compound & symmetry & system & theory & result \\
\hline
orthorhombic intermetallic Ti₂TaRh & No. 40 & - & LDA & density of states within about 0.2 eV of the Fermi level 1.110 states/eV per atom \\
rhombohedral intermetallic NbPd₂Au & No. 166 & - & LAK & density of states within about 0.2 eV of the Fermi level 0.684 states/eV per atom; mean Fermi velocity 5.566 10⁵ m/s \\
monoclinic intermetallic Ir₃Pt₂Ni & No. 12 & - & PBEsol & density of states within about 0.2 eV of the Fermi level 1.343 states/eV per atom; shear modulus (Hill average) 152.5 GPa; Young's modulus (Hill average) 395.6 GPa; Poisson's ratio (Hill average) 0.297; longitudinal speed of sound in a polycrystal 5.077 km/s; transverse speed of sound in a polycrystal 2.727 km/s \\
bcc niobium & - & (110)-plane biaxial strain: +1.6%, cell clamped out of plane & rev-vdW-DF2 & density of states within about 0.2 eV of the Fermi level 1.638 states/eV per atom; mean Fermi velocity 5.243 10⁵ m/s; energy relative to the unstrained cell 10.49 meV/atom; mean in-plane stress, positive in tension 5.713 GPa \\